Computed values

Task: estimate the r2SCAN+rVV10 result for the band of the Si-H stretch of SiH bonded to three Si (2 modes per cell) at the reacting site after the step PH3(g) → PH2* + H* (at two bonded surface atoms (bare Ge and bare Ge)) on otherwise H-covered Si(110) (1.3 nm² cell) (remark: the product may have lower forms).
Answer: ω_harm (intensity-weighted mean) 2164 cm^-1, anharmonic wavenumber ν̃_anh (Morse approximation) 2085 cm^-1 and ω_harm (D in place of H) 1556 cm^-1

Q: What does HSE06 on r2SCAN+rVV10 geometries give for non-polar orthorhombic (Pbcn) Hf0.75Zr0.25O2 with Ge on 3.12% of the cation sites (stress-free, one quasi-random Hf23Zr8GeO64 cell) (remark: not checked against measurements)?
A: The theoretical bandgap (counting any defect levels) is 5.84 eV.

Task: estimate the PBE0-D3(BJ)//ωB97X-D3(BJ) result for the reactant complex of the gas-phase abstraction Ti(CH3CH(CH3)O)4 + CH3 → Ti(CH3CH(CH3)O)3(CH3C(CH3)O) + CH4 (S = 1/2) (remark: not checked against measurements).
Answer: relative enthalpy at 298 K (vs. separated reactants) -7.2 kJ/mol

Task: estimate the rev-vdW-DF2 result for the band of the rock of NH2 bonded to Si (the higher in wavenumber of 2 such; one mode per cell) at the reacting site after the step Ru(dmbd)(CO)3 → Ru(dmbd)(CO)2* + CO (dmbd = 2,3-dimethylbutadiene) on β-Si3N4(0001) with 6.0 NH2 and 6.0 NH per nm² (1.5 nm² cell) (remark: such values missed their lab check in r2SCAN+rVV10; the product may have lower forms; less sure, as it couples to atoms that were held).
Answer: harmonic wavenumber 882 cm^-1

Task: estimate the r2SCAN molecular dynamics result for the recoil ejection of WH from the surface of initially bare W(110), then modified (added H: 1.2 per nm²) (kick along the outward normal to the group WH as a whole with ligands that it shared with its neighbours, which has 10 W-W and 2 H-W bonds to the surface and whose W lies 1.10 Å below the highest atom, 0.85 nm² cell at 0 K, one trajectory after a recoil of 10.74 eV).
Answer: ΔE_pot(t = 177.79 fs) 9.56 eV, ΔE_pot(t = 239.74 fs) 9.78 eV and ΔE_pot(t = 317.54 fs) 10.06 eV

Q: What does hybrid DFT (HSE06) give for cerium on the germanium site in zinc-blende GeSi (using elemental reference phases for the atomic chemical potentials) (remark: not converged with the cell's size; a hybrid suits this metal reservoir poorly; not checked against measurements)?
A: The formation energy in the +1 charge state with the Fermi level at the valence band maximum is 1.39 eV and the formation energy in the 0 charge state with the Fermi level at the valence band maximum is 1.74 eV.

Task: estimate the DD-RSH-CAM result for Ir_Y in trigonal YOF.
Answer: dNN(Ir–O) at q = +4 1.71 angstrom, iridium displacement from the lattice site in the +4 charge state 0.22 angstrom, dNN(Ir–O) at q = +3 1.72 angstrom, iridium displacement from the lattice site in the +3 charge state 0.26 angstrom, dNN(Ir–O) at q = +2 1.83 angstrom and iridium displacement from the lattice site in the +2 charge state 0.28 angstrom

Task: estimate the DD-r2SCAN result for Al on Si's site next to N on O's site in ZrSiO4 (I41/amd) (in its lowest form at each charge) (remark: not checked against measurements).
Answer: ΔV_rel (q = +3, EF = EV) 8.0 Å^3 and relaxation volume in charge state +3 with the Fermi level at the conduction band minimum 20.8 Å^3

Q: What does PBEsol (partly with r2SCAN force constants) + T-matrix and Boltzmann transport give for P_Be in wurtzite BeO (#186) (defects of charge +1 at 1×10²⁰ cm⁻³, no scattering by free electrons or holes, mean over crystal directions) (remark: the same calculation in r2SCAN missed its lab check on dopants that give free carriers; the defect's scattering is probably a little low; from a small supercell, whose images affect the defect strongly; rough, as an atom is too loosely held to be harmonic)?
A: The kL (T = 300 K, boundary scattering length 20 nm) is 39.9 W/m·K, the kL (T = 300 K, boundary scattering length 100 nm) is 76.3 W/m·K and the kL (T = 300 K, boundary scattering length 1000 nm) is 104 W/m·K.

Q: What does r2SCAN+rVV10 give for the band of the Hf-O stretch of OH bonded to Hf (mixed with the bend of OH bonded to Hf; the 3rd highest in wavenumber of 3 such; 2 modes per cell) at the reacting site before the step Hf-O-H* + TiCl4 → Hf-O-TiCl3* + HCl (earlier: HfCl4 binds at O-H and loses Cl as HCl, then H2O replaces the grafted group's Cl with OH, releasing HCl (three times)) on hydroxylated α-cristobalite SiO2(101) (single silanols, 4.9 OH/nm²) (1.6 nm² supercell) (remark: such values missed their lab check in r2SCAN+rVV10)?
A: The harmonic frequency ω of the band's lowest-frequency mode is 536 cm^-1, the harmonic wave number of the uppermost mode in the band is 551 cm^-1, the vibrational wavenumber (harmonic, probing field normal to the surface) is 538 cm^-1 and the harmonic wavenumber ν̃ probed by an in-plane electric field is 546 cm^-1.

Q: What does hybrid DFT (HSE06) give for the N_O-Sc_Zr associate in m-ZrO2 (lowest-energy configuration for each charge state) (remark: the supercell may bias an open shell's anisotropy; not checked against measurements)?
A: The ΔE_form at ε_vol = -1.5% (hydrostatic), q = +1, EF at VBM is 33 meV, the ΔE_form at ε_vol = +1.5% (hydrostatic), q = +1, EF at VBM is -27 meV, the change in defect formation energy at -2% biaxial strain in the (001) plane for charge state +1, with the Fermi level at the VBM is -35 meV, the change in defect formation energy at +2% biaxial strain in the (001) plane for charge state +1, with the Fermi level at the VBM is -65 meV, the ΔEf (q = +1, EF = E_VBM) at -1% strain under uniaxial stress along [100] is 23 meV and the ΔEf (q = +1, EF = E_VBM) at +1% strain under uniaxial stress along [100] is -21 meV.

Q: What does DFT (r2SCAN) give for interstitial O at the interfaces of SiO2 with both polar surfaces of 4H-SiC (7.2 Å into the 4H-SiC from interface 1, the Si face, (0001), of 4H-SiC against SiO2, bonded to 1 C + 2 Si at charge +2, bonded to 4 Si at charge -2, Fermi level at the VBM of 4H-SiC, against O2 molecules) (remark: one site in one model; not checked against measurements)?
A: The formation energy for a defect charge of +2 is 1.54 eV, the formation energy for a defect charge of 0 is 0.95 eV, the formation energy for a defect charge of -1 is 4.47 eV and the formation energy for a defect charge of -2 is 5.09 eV.

Q: What does HSE06 on r2SCAN geometries give for an O atom (bonded to 3 In and 1 Ga; 3.53 Å from the defect) at interstitial H (charge +1; as a hydroxyl; nearest metals Ga at 2.4 Å, In at 2.6 Å, Ga at 2.7 Å, Ga at 3.1 Å and Ga at 3.2 Å) in amorphous In-Ga-Zn-O (In:Ga:Zn = 3:2:1) (remark: such values missed their lab check; a learned potential made the glass; includes a lasting rearrangement of the glass)?
A: The ¹⁷O C_Q is 1.93 MHz.

Task: estimate the hybrid DFT (HSE06) result for the arsenic vacancy near the interface between HfO2 and Ga-terminated GaAs(001) (distance into GaAs from interface 1 of 4.7 Å, interface 1 being the upper (001) face of GaAs with cation termination, against HfO2, neighbours 4 Ga) (remark: one site in one model; one charge is only metastable; this method missed its lab check).
Answer: vertical charge transition level above the GaAs VBM (charge +3 → +2) 0.43 eV, E_rel (q: +3 → +2, after the vertical transition) 0.46 eV, vertical charge transition level above the GaAs VBM (charge +2 → +3) -0.60 eV, E_rel (q: +2 → +3, after the vertical transition) 0.57 eV and ΔQ (+3/+2) 5.5 amu^½ Å

Q: What does r2SCAN-D4/SMD//B3LYP-D4 give for the aqueous cleavage of the Si-O bond of Si-OH at a corner of the cube Si8O12, whose other corners bear H (a cluster model of SiO2) by H3PO4 (extra explicit waters: 3, etchant: 1 M, mechanism: associative) (remark: this method missed its lab check; a structure keeps a stray imaginary mode; the vibrations don't confirm a saddle)?
A: The Gibbs free energy barrier at 25 °C (largest rise from the reactants or any preceding minimum) is 72.0 kJ/mol and the log₁₀(k_TST/s⁻¹) per bond (25 °C, [etchant] = 1 M) is 0.2.

Q: What does rev-vdW-DF2 give for MoOCl4 adsorbed on (112)-oriented, Si-terminated tetragonal MoSi2 after prior adsorption of 5.6 I atoms/nm² (1.24 nm² surface supercell) (remark: the surface itself rearranges; the layer rearranges into a higher form than its reference, and a lower one may exist; the search may have missed a lower arrangement of the layer)?
A: The Bader charge on the adsorbate (net) is -1.47 e, the adsorbate-induced work function change is 0.23 eV and the ω_max of the adsorbate (harmonic) is 702 cm^-1.